[PBEsol+DMFT] Al₄Fe₃Ru (space group P4/mmm): largest lasting moment of a d shell in the paramagnet = 0.705 μB, largest instantaneous moment of a d shell = 1.780 μB, mass enhancement of the quasiparticles = 1.741
[PBEsol+DMFT] CoC4N2H4F2 (space group Cmmm) (remark: not the ground state): largest lasting moment of a d shell in the paramagnet = 2.899 μB, largest instantaneous moment of a d shell = 2.923 μB
[PBEsol+DMFT] Cu₂Li₂MoO₄ (space group C2/m): largest lasting moment of a d shell in the paramagnet = 0.442 μB, largest instantaneous moment of a d shell = 1.722 μB, mass enhancement of the quasiparticles = 1.250
[PBEsol+DMFT] Fe₂V₃ (space group P4/mmm): largest lasting moment of a d shell in the paramagnet = 0.717 μB, largest instantaneous moment of a d shell = 1.880 μB, mass enhancement of the quasiparticles = 1.690
[PBEsol+DMFT] MgMnSe2 (space group P-4m2): largest lasting moment of a d shell in the paramagnet = 4.805 μB, largest instantaneous moment of a d shell = 4.825 μB
[PBEsol+DMFT] CaFeNiSi2 (space group I-4m2), -1% biaxial strain in the (001) plane: largest lasting moment of a d shell in the paramagnet = 0.268 μB, largest instantaneous moment of a d shell = 1.701 μB, mass enhancement of the quasiparticles = 1.273
[PBEsol+DMFT] C₃TaTi₃ (space group Cmcm): largest lasting moment of a d shell in the paramagnet = 0.032 μB, largest instantaneous moment of a d shell = 1.525 μB, mass enhancement of the quasiparticles = 1.051
[PBEsol+DMFT] AsCo₂GaNb₂ (space group I4̄2d): largest lasting moment of a d shell in the paramagnet = 0.000 μB, largest instantaneous moment of a d shell = 1.713 μB
[PBEsol+DMFT] MgTi2O4 (space group Cmcm), -1.5% biaxial strain in the (001) plane: largest lasting moment of a d shell in the paramagnet = 0.195 μB, largest instantaneous moment of a d shell = 1.345 μB, mass enhancement of the quasiparticles = 1.395
[PBEsol+DMFT] Cu₃InO₆ (space group Cmmm): largest lasting moment of a d shell in the paramagnet = 0.405 μB, largest instantaneous moment of a d shell = 1.018 μB, mass enhancement of the quasiparticles = 1.635
[PBEsol+DMFT] A15 Nb: largest lasting moment of a d shell in the paramagnet = 0.196 μB, largest instantaneous moment of a d shell = 1.762 μB, mass enhancement of the quasiparticles = 1.135
[PBEsol+DMFT] CuZn2P2O8 (space group P-1), -3.6% biaxial strain in the (100) plane: largest lasting moment of a d shell in the paramagnet = 0.877 μB, largest instantaneous moment of a d shell = 0.944 μB
[PBEsol+DMFT] STeV (space group I2₁2₁2₁), lattice fixed to that of SnSTe: largest lasting moment of a d shell in the paramagnet = 1.097 μB, largest instantaneous moment of a d shell = 2.026 μB, mass enhancement of the quasiparticles = 2.206
[PBEsol+DMFT] Cr₂O₈Ti₃ (space group C2/m): largest lasting moment of a d shell in the paramagnet = 2.784 μB, largest instantaneous moment of a d shell = 2.971 μB
[PBEsol+DMFT] AlLuMn (space group Imma): largest lasting moment of a d shell in the paramagnet = 2.272 μB, largest instantaneous moment of a d shell = 2.861 μB
[PBEsol+DMFT] PPd₂SnSr (space group I4mm), ε_biax = +1.2% in the (001) plane: largest lasting moment of a d shell in the paramagnet = 0.016 μB, largest instantaneous moment of a d shell = 0.675 μB, mass enhancement of the quasiparticles = 1.012